Computed values

At the HSE06 on r2SCAN geometries level, an O atom (bonded to 2 In and 2 Zn; 2.47 Å from the defect) at an O vacancy with one H 2.0 Å away (charge -1; as H on metal; the missing O was bonded to 1 In, 1 Ga and 1 Zn; the metals nearest to the vacant site are Zn at 1.6 Å, Ga at 1.7 Å, In at 2.3 Å, Zn at 3.4 Å and In at 3.4 Å) in amorphous In-Ga-Zn-O (In:Ga:Zn = 5:1:6) (remark: such values missed their lab check; a learned potential made the glass; it may ionize in a larger cell; metals trap two of the electrons, and in HSE06 such forms are almost never as stable as charge +1) shows a NQCC C_Q for ¹⁷O of 4.28 MHz.
At the HSE06 on r2SCAN geometries level, an O atom (bonded to 3 Ga; 3.61 Å from the defect) at an O vacancy holding two H (charge +2; as one H on metal and a hydroxyl; the missing O was bonded to 1 In, 1 Ga and 2 Zn; nearest metals Zn at 1.9 Å, Zn at 2.0 Å, Ga at 2.2 Å, In at 2.4 Å and Ga at 3.5 Å) in amorphous In-Ga-Zn-O (In:Ga:Zn = 1:4:1) (remark: such values missed their lab check; a learned potential made the glass; the structure isn't a minimum in HSE06) shows a NQCC C_Q for ¹⁷O of 5.81 MHz.